DFT results

C13H14O2S2 (#2) | r2SCAN+rVV10 shifted to the HSE06 gap | long-wavelength refractive index: 1.85 | electronic contribution to the dielectric constant: 3.44 | RI at 589 nm: 1.93 | Δn (long-wavelength limit): 0.183 | 589 nm birefringence: 0.229 | Abbe number: 13
In2UBr4Cl2 (#12) | r2SCAN+U shifted to the HSE06 gap | long-wavelength refractive index: 1.96 | electronic contribution to the dielectric constant: 3.83 | RI at 589 nm: 2.03 | Δn (long-wavelength limit): 0.054 | 589 nm birefringence: 0.062 | Abbe number: 17
C6H18I2N2 (#14) | r2SCAN+rVV10 shifted to the HSE06 gap | long-wavelength refractive index: 1.71 | electronic contribution to the dielectric constant: 2.93 | RI at 589 nm: 1.74 | Δn (long-wavelength limit): 0.035 | 589 nm birefringence: 0.040 | Abbe number: 34
Rb2Na2CmO4 (#12) | r2SCAN shifted to the HSE06 gap | long-wavelength refractive index: 1.87 | electronic contribution to the dielectric constant: 3.49 | RI at 589 nm: 1.87 | Δn (long-wavelength limit): 0.245 | 589 nm birefringence: 0.257 | direct optical absorption onset E_onset at 1 μm⁻¹: 1.68 eV
RbLaZnBr6 (#163) | r2SCAN+rVV10 shifted to the HSE06 gap | long-wavelength refractive index: 1.79 | electronic contribution to the dielectric constant: 3.22 | RI at 589 nm: 1.83 | Δn (long-wavelength limit): 0.041 | 589 nm birefringence: 0.049 | Abbe number: 28
C14H18BrNO4S (#4) | r2SCAN+rVV10 shifted to the HSE06 gap | long-wavelength refractive index: 1.69 | electronic contribution to the dielectric constant: 2.84 | RI at 589 nm: 1.71 | Δn (long-wavelength limit): 0.134 | 589 nm birefringence: 0.148 | Abbe number: 34
FrHS2O6F2 (#15) | r2SCAN shifted to the HSE06 gap | long-wavelength refractive index: 1.50 | electronic contribution to the dielectric constant: 2.26 | RI at 589 nm: 1.51 | Δn (long-wavelength limit): 0.039 | 589 nm birefringence: 0.040 | Abbe number: 84
MgCrPaO6 (#5) | r2SCAN shifted to the HSE06 gap | long-wavelength refractive index: 2.36 | electronic contribution to the dielectric constant: 5.55 | RI at 589 nm: 2.61 | Δn (long-wavelength limit): 0.412 | 589 nm birefringence: 0.600 | direct optical absorption onset E_onset at 1 μm⁻¹: 2.30 eV
KNa2TlI4 (#10) | r2SCAN shifted to the HSE06 gap + SOC | long-wavelength refractive index: 1.98 | electronic contribution to the dielectric constant: 3.93 | RI at 589 nm: 2.07 | Δn (long-wavelength limit): 0.039 | 589 nm birefringence: 0.050 | Abbe number: 14
Li4CuNBr2 (#71) | r2SCAN shifted to the HSE06 gap | long-wavelength refractive index: 1.97 | electronic contribution to the dielectric constant: 3.87 | RI at 589 nm: 2.10 | Δn (long-wavelength limit): 0.302 | 589 nm birefringence: 0.517 | direct optical absorption onset E_onset at 1 μm⁻¹: 2.46 eV
Ra2GdAg5S6 (#12) | r2SCAN shifted to the HSE06 gap | long-wavelength refractive index: 2.50 | electronic contribution to the dielectric constant: 6.23 | RI at 589 nm: 2.69 | Δn (long-wavelength limit): 0.077 | 589 nm birefringence: 0.081 | direct optical absorption onset E_onset at 1 μm⁻¹: 2.55 eV
Ca2CeH8 (#71) | r2SCAN shifted to the HSE06 gap | long-wavelength refractive index: 2.44 | electronic contribution to the dielectric constant: 5.98 | RI at 589 nm: 2.86 | Δn (long-wavelength limit): 0.221 | 589 nm birefringence: 0.479 | direct optical absorption onset E_onset at 1 μm⁻¹: 2.24 eV
Fr3CoF6 (P-1) | r2SCAN+U shifted to the HSE06 gap | long-wavelength refractive index: 1.58 | electronic contribution to the dielectric constant: 2.50 | RI at 589 nm: 1.60 | Δn (long-wavelength limit): 0.018 | 589 nm birefringence: 0.020 | Abbe number: 50
Cs2Ni(NO3)4 (#2) | r2SCAN+U shifted to the HSE06 gap | long-wavelength refractive index: 1.60 | electronic contribution to the dielectric constant: 2.56 | RI at 589 nm: 1.62 | Δn (long-wavelength limit): 0.088 | 589 nm birefringence: 0.093 | Abbe number: 40
DyBr3 (C2/m) | r2SCAN+rVV10 shifted to the HSE06 gap | long-wavelength refractive index: 1.87 | electronic contribution to the dielectric constant: 3.49 | RI at 589 nm: 1.91 | Δn (long-wavelength limit): 0.029 | 589 nm birefringence: 0.033 | Abbe number: 28
Ba3ZnIrO6 (#15) | r2SCAN shifted to the HSE06 gap | long-wavelength refractive index: 2.26 | electronic contribution to the dielectric constant: 5.12 | RI at 589 nm: 1.96 | Δn (long-wavelength limit): 0.326 | 589 nm birefringence: 0.380 | direct optical absorption onset E_onset at 1 μm⁻¹: 1.51 eV
Li2CuP2O7 (#15) | r2SCAN shifted to the HSE06 gap | long-wavelength refractive index: 1.57 | electronic contribution to the dielectric constant: 2.45 | RI at 589 nm: 1.58 | Δn (long-wavelength limit): 0.014 | 589 nm birefringence: 0.014 | Abbe number: 50
Th(C2O4)2·2H2O (#15) | r2SCAN+rVV10 shifted to the HSE06 gap | long-wavelength refractive index: 1.66 | electronic contribution to the dielectric constant: 2.76 | RI at 589 nm: 1.68 | Δn (long-wavelength limit): 0.166 | 589 nm birefringence: 0.178 | Abbe number: 47
C30H48O2 (#2) | r2SCAN+rVV10 shifted to the HSE06 gap | long-wavelength refractive index: 1.70 | electronic contribution to the dielectric constant: 2.89 | RI at 589 nm: 1.74 | Δn (long-wavelength limit): 0.190 | 589 nm birefringence: 0.230 | Abbe number: 22
Cs2KTlCl6 (#225) | r2SCAN+rVV10 shifted to the HSE06 gap | long-wavelength refractive index: 1.70 | electronic contribution to the dielectric constant: 2.91 | RI at 589 nm: 1.74 | Abbe number: 28 | direct optical absorption onset E_onset at 1 μm⁻¹: 4.08 eV | calculated E_onset − Eg: 0.32 eV
K2Pt(PO4)2 (#147) | r2SCAN shifted to the HSE06 gap | long-wavelength refractive index: 1.76 | electronic contribution to the dielectric constant: 3.10 | RI at 589 nm: 1.80 | Δn (long-wavelength limit): 0.006 | 589 nm birefringence: 0.005 | Abbe number: 26
Cs3KMg2Cl8 (#164) | r2SCAN+rVV10 shifted to the HSE06 gap | long-wavelength refractive index: 1.58 | electronic contribution to the dielectric constant: 2.49 | RI at 589 nm: 1.60 | Δn (long-wavelength limit): 0.021 | 589 nm birefringence: 0.023 | Abbe number: 50
MnAl2Te4 (I-4) | r2SCAN+rVV10 shifted to the HSE06 gap | long-wavelength refractive index: 2.61 | electronic contribution to the dielectric constant: 6.81 | RI at 589 nm: 2.83 | Δn (long-wavelength limit): 0.007 | 589 nm birefringence: 0.008 | direct optical absorption onset E_onset at 1 μm⁻¹: 2.74 eV
C15H10BBrF2N2 (#2) | r2SCAN+rVV10 shifted to the HSE06 gap | long-wavelength refractive index: 2.01 | electronic contribution to the dielectric constant: 4.04 | RI at 589 nm: 2.49 | Δn (long-wavelength limit): 0.651 | 589 nm birefringence: 1.595 | direct optical absorption onset E_onset at 1 μm⁻¹: 2.27 eV
Fe6OF11 (#1) | r2SCAN+U shifted to the HSE06 gap | long-wavelength refractive index: 1.65 | electronic contribution to the dielectric constant: 2.72 | RI at 589 nm: 1.68 | Δn (long-wavelength limit): 0.120 | 589 nm birefringence: 0.168 | direct optical absorption onset E_onset at 1 μm⁻¹: 1.96 eV
C20H12Cd3N14S6 (#2) | r2SCAN+rVV10 shifted to the HSE06 gap | long-wavelength refractive index: 1.88 | electronic contribution to the dielectric constant: 3.55 | RI at 589 nm: 1.95 | Δn (long-wavelength limit): 0.450 | 589 nm birefringence: 0.513 | Abbe number: 18
Sr2MnUO6 (P21/c) | r2SCAN+U shifted to the HSE06 gap | long-wavelength refractive index: 2.08 | electronic contribution to the dielectric constant: 4.33 | RI at 589 nm: 2.17 | Δn (long-wavelength limit): 0.014 | 589 nm birefringence: 0.015 | direct optical absorption onset E_onset at 1 μm⁻¹: 3.14 eV
Sr4SiP4 (#218) | r2SCAN+rVV10 shifted to the HSE06 gap | long-wavelength refractive index: 2.72 | electronic contribution to the dielectric constant: 7.42 | RI at 589 nm: 3.30 | direct optical absorption onset E_onset at 1 μm⁻¹: 2.07 eV | calculated E_onset − Eg: 0.07 eV | direct optical absorption onset E_onset at 10 μm⁻¹: 2.42 eV
TlSbO3 (#163) | r2SCAN+rVV10 shifted to the HSE06 gap | long-wavelength refractive index: 2.07 | electronic contribution to the dielectric constant: 4.29 | RI at 589 nm: 2.16 | Δn (long-wavelength limit): 0.039 | 589 nm birefringence: 0.045 | Abbe number: 16
AgRuVO6 (#15) | r2SCAN shifted to the HSE06 gap | long-wavelength refractive index: 3.81 | electronic contribution to the dielectric constant: 14.5 | RI at 589 nm: 3.50 | Δn (long-wavelength limit): 0.451 | 589 nm birefringence: 1.397 | direct optical absorption onset E_onset at 1 μm⁻¹: 1.24 eV
KBaAuS2 (#13) | r2SCAN+rVV10 shifted to the HSE06 gap | long-wavelength refractive index: 2.14 | electronic contribution to the dielectric constant: 4.59 | RI at 589 nm: 2.24 | Δn (long-wavelength limit): 0.231 | 589 nm birefringence: 0.279 | Abbe number: 15
C30H24O4P2 (P-1) | r2SCAN+rVV10 shifted to the HSE06 gap | long-wavelength refractive index: 1.77 | electronic contribution to the dielectric constant: 3.15 | RI at 589 nm: 1.82 | Δn (long-wavelength limit): 0.090 | 589 nm birefringence: 0.100 | Abbe number: 24